Sr3Au8Al3 intermetallic (C2/m, #12) by r²SCAN => resistivity times mean free path along worst axis 28.4 ×10⁻¹⁶ Ω m²
MnPt6Zn intermetallic (P4/mmm, #123) by r²SCAN => resistivity times mean free path along worst axis 8.36 ×10⁻¹⁶ Ω m², spin polarisation of current 12 %
SnGa2Pt2RhY3 (Amm2, #38) by r²SCAN => resistivity times mean free path along worst axis 24.2 ×10⁻¹⁶ Ω m²
ScCuSi (P21/m) by r²SCAN => resistivity times mean free path along worst axis 142 ×10⁻¹⁶ Ω m²
TiNiAu2 (Pmmn) by r²SCAN => resistivity times mean free path along worst axis 48.4 ×10⁻¹⁶ Ω m²
KFeCrS3 (P21/m) by r²SCAN => resistivity times mean free path along worst axis 656 ×10⁻¹⁶ Ω m², spin polarisation of current -100 %
MgIn2Ga4 intermetallic (Cmmm, #65) by r²SCAN => resistivity times mean free path along worst axis 11.8 ×10⁻¹⁶ Ω m²
Fe3CoRh12 intermetallic (P4/mmm, #123) by r²SCAN => resistivity times mean free path along worst axis 13.6 ×10⁻¹⁶ Ω m², spin polarisation of current 8 %
Rh3Pt12Zn intermetallic (P4/mmm, #123) by r²SCAN => resistivity times mean free path along worst axis 13.0 ×10⁻¹⁶ Ω m², spin polarisation of current 2 %
Mg2RuGa3 intermetallic (P6_3/mmc, #194) by r²SCAN => resistivity times mean free path along worst axis 19.2 ×10⁻¹⁶ Ω m², spin polarisation of current 28 %
Fe2DySiC (Cmcm, #63) by r²SCAN => resistivity times mean free path along worst axis 39.9 ×10⁻¹⁶ Ω m²
nickel tin sulfide (Ni5SnS2) (I4/mmm, #139) by r2SCAN+rVV10 => resistivity times mean free path along worst axis 315 ×10⁻¹⁶ Ω m²
V2MoFe intermetallic (P4/mmm, #123) by r²SCAN => resistivity times mean free path along worst axis 8.92 ×10⁻¹⁶ Ω m², spin polarisation of current -19 %
Ca5MgGa4 intermetallic (P4/mmm, #123) by r²SCAN => resistivity times mean free path along worst axis 16.7 ×10⁻¹⁶ Ω m²
Sc2CoAgSn2 intermetallic (P3m1, #156) by r²SCAN => resistivity times mean free path along worst axis 51.0 ×10⁻¹⁶ Ω m²
lead magnesium iridium oxide (Pb2MgIrO6) (P2_1/c, #14) by r²SCAN => resistivity times mean free path along worst axis 362 ×10⁻¹⁶ Ω m²
Ag5Ga2Al2 (C2/m) by r²SCAN => resistivity times mean free path along worst axis 15.4 ×10⁻¹⁶ Ω m²
SrAl2Sn2 intermetallic (I4/mmm, #139) by r²SCAN => resistivity times mean free path along worst axis 37.5 ×10⁻¹⁶ Ω m²
TiIr6Zn5 intermetallic (Cmmm, #65) by r²SCAN => resistivity times mean free path along worst axis 11.5 ×10⁻¹⁶ Ω m²
W2C (P-31m) by r²SCAN => resistivity times mean free path along worst axis 10.0 ×10⁻¹⁶ Ω m²
MgRh2Zn8 (C2/m) by r²SCAN => resistivity times mean free path along worst axis 18.6 ×10⁻¹⁶ Ω m²
ScZr2Ir (Immm) by r²SCAN => resistivity times mean free path along worst axis 20.9 ×10⁻¹⁶ Ω m²
Y2MgNi2 intermetallic (P4/mbm, #127) by r²SCAN => resistivity times mean free path along worst axis 16.8 ×10⁻¹⁶ Ω m²
PuNiIr (Imma) by r²SCAN => resistivity times mean free path along worst axis 16.4 ×10⁻¹⁶ Ω m², spin polarisation of current -27 %